With r2SCAN, we obtain for Y2Hf2O7 (space group P21) a density of 7.75 g/cm³, an energy above competing phases of 68 meV/atom and a cohesive energy of 7.51 eV/atom.

Calculations on hexagonal Na<sub>7</sub>C<sub>2</sub>O<sub>6</sub>F<sub>3</sub> (space group P-6, hexagonal) with r2SCAN yield a formation energy of -2.19 eV/atom.

Calculations on hexagonal BeSrGe (space group P6<sub>3</sub>/mmc, hexagonal) with r2SCAN yield a volume of 22.0 Å³/atom.

With r²SCAN+rVV10, we obtain for monoclinic GaPb<sub>2</sub>CsO<sub>6</sub> (space group C2/m, monoclinic) a shear modulus of 22 GPa and a Young's modulus of 57 GPa.